Computed values

We ran PBEsol on tetragonal AlB2N2P (I-4m2, No. 119) (uniaxial strain ∥ [100]: -2.4%) (remark: doubtful) and found that its c-axis phonon thermal conductivity κph at T = 300 K is 69.18 W m⁻¹ K⁻¹.
We ran PBEsol on B4 magnesium selenide (under 3 GPa) (remark: doubtful) and found that its c-axis phonon thermal conductivity κph at T = 300 K is 12.29 W m⁻¹ K⁻¹.